DFT results

Crystal, Symmetry, System, Functional, Remark, Result
La2MgTiO6, P21/c, -, hybrid DFT (HSE06), -, calculated smallest valence-to-conduction band separation at the same k-point 4.94 eV
monoclinic Na3SnSb3, "P21/c, monoclinic", (010)-oriented surface, DFT (r2SCAN), "on (010), with the saddle 0.03 eV below the gas", r²SCAN barrier height Eb for dissociative chemisorption of gaseous H2O 0.00 eV